DFT results

- diamond-cubic Ge (Fd-3m), As on Ge's site next to Sb on Ge's site, at the measured lattice, charge 0, atom: Sb with 3 Ge at 2.62 to 2.63 Å, part of the defect: PBEsol ΔSCF on r²SCAN geometries (remark: such values missed their lab check, which had only other elements; one k-point can split like atoms by about 0.3 eV) Sb 3d XPS chemical shift vs. Sb on the Ge site (q = +1) -0.83 eV